Compound & Space group & Method & Result \\
\hline
Pb2Sn3Se6 & C2/m & r2SCAN+rVV10 & states at the Fermi level per eV per atom of its element (Pb 6s) 0.015; states at the Fermi level per eV per atom of its element (Pb 6p) 0.056; states at the Fermi level per eV per atom of its element (Sn 5s) 0.14; states at the Fermi level per eV per atom of its element (Sn 5p) 0.018; states at the Fermi level per eV per atom of its element (Se 4p) 0.16 \\
PtRhSb$_{4}$ & P2$_{1}$/c, monoclinic & r2SCAN meta-GGA & states at the Fermi level per eV per atom of its element (Rh 4d) 0.31; states at the Fermi level per eV per atom of its element (Pt 5d) 0.12; states at the Fermi level per eV per atom of its element (Sb 5s) 0.028; states at the Fermi level per eV per atom of its element (Sb 5p) 0.61 \\
Fe$_{5}$Mn & Cm, monoclinic & r2SCAN meta-GGA & states at the Fermi level per eV per atom of its element (Mn 3d) 0.36; states at the Fermi level per eV per atom of its element (Fe 3d) 0.60 \\
AlIr$_{2}$Mg$_{3}$Y$_{3}$ & P-62m, hexagonal & r2SCAN meta-GGA & states at the Fermi level per eV per atom of its element (Y 4d) 0.72; states at the Fermi level per eV per atom of its element (Ir 5d) 0.30; states at the Fermi level per eV per atom of its element (Al 3p) 0.73 \\